- Fe2SbPSe6, two-dimensional crystal: LDA (remark: doubtful) work function φ 4.73 eV
- BaZrO2 (barium zirconium oxide) in R3m: SevenNet-0 (machine-learned potential) elastic modulus C44 25.67 GPa, Poisson's ratio (Hill) 0.383, vL (polycrystal) 4.716 km/s, vt (polycrystal) 2.054 km/s, θD from the mean sound velocity 250.2 K
- Na7Mn5O12 (sodium manganese oxide) in C2: PBE+U maximum site-projected spin moment 4.010 μB
- BaFeF4 in Cmc21, no spin: PBE+rVV10L+U (remark: doubtful: it includes the strain energy of another functional's geometry) ΔE relative to the FM-initialized calculation 2177 meV per Fe atom